DFT results

NaBaHgBi (F-43m), +1.5% biaxial strain in the (111) plane
functional: MS2
remark: doubtful
electron effective mass: 0.39 mₑ

Hf2ZrSiO8 (P-42m)
functional: LDA
electron effective mass: 2.09 mₑ

KNa2P (R3m)
functional: r²SCAN
electron effective mass: 0.14 mₑ

KAlSe2 (I4/mcm), -2.4% biaxial strain in the (001) plane
functional: PBEsol+D3(BJ)
electron effective mass: 0.35 mₑ

Be2SnGePAs3 (P1), at 0.5 GPa
functional: HSE06
electron effective mass: 0.32 mₑ

WSSe (P-6m2), +1% biaxial strain in the (0001) plane
functional: LDA
electron effective mass: 0.41 mₑ

1T-PtS2, +2% biaxial strain in the (10-10) plane
functional: LMBJ
electron effective mass: 0.41 mₑ

Sn3GeSi2 (C222)
functional: r²SCAN
electron effective mass: 0.12 mₑ

SrCaSnPbTe4 (P2/m), +2% uniaxial strain along [010]
functional: GGA-PBEsol
electron effective mass: 0.18 mₑ

CdSn3O4 (I4mm)
functional: r2SCAN+D3(BJ)
electron effective mass: 0.69 mₑ

C4H5BrN2O (P-1), -3% biaxial strain in the (001) plane
functional: TASK
remark: doubtful
electron effective mass: 3.32 mₑ

ScNbO4 (Cmmm), +1.6% uniaxial strain along [100], other dimensions held
functional: HLE16
electron effective mass: 0.93 mₑ

PbCd3S2Se2 (R3m)
functional: TASK
remark: doubtful
electron effective mass: 0.83 mₑ

Ga4C2SSe (I-4), on the lattice of Al4C2SSe
functional: MS2
electron effective mass: 0.31 mₑ

C5H4O3 (P21/c), at 6 GPa
functional: r2SCAN+D3(BJ)
electron effective mass: 2.24 mₑ

MgAuF5 (P-1)
functional: GGA-PBEsol
remark: doubtful
electron effective mass: 3.31 mₑ

Ba2Ca2Sb2Se (I4/mmm)
functional: LDA (VWN)
electron effective mass: 0.21 mₑ

Sr2MgH6 (P-3m1), -1% uniaxial strain along [11-20]
functional: HSE06
remark: doubtful
electron effective mass: 0.40 mₑ

orthorhombic MgSiN2 (Pna21)
functional: WC
electron effective mass: 0.37 mₑ

K2PbTa2O7 (I4/mmm)
functional: HLE17
electron effective mass: 0.52 mₑ

Be2Si2P3Bi (C2)
functional: SCAN+rVV10
electron effective mass: 0.23 mₑ

Li4Ba2SrCaP4 (C2/m), +1.5% uniaxial strain along [100]
functional: r²SCAN
remark: doubtful
electron effective mass: 0.53 mₑ

Na3CrH6 (C2/m), -1.5% biaxial strain in the (001) plane
functional: GGA-PBEsol
electron effective mass: 0.86 mₑ

Y2ScInN4 (Fmmm)
functional: GGA-PBEsol
electron effective mass: 0.26 mₑ